Crystal & Symmetry & Functional & Remark & ω_max(Γ) [cm^-1] \\
\hline
TeSO4 & Cc & HSE06 & without LO-TO splitting & 1052 \\
Mg8Sc15AlO32 & R-3m & PBE0 & without LO-TO splitting & 660 \\
BaSiN2 & Cmce & r²SCAN & without LO-TO splitting & 1077 \\
β-NaCaAlF6 & - & r²SCAN & without LO-TO splitting & 635 \\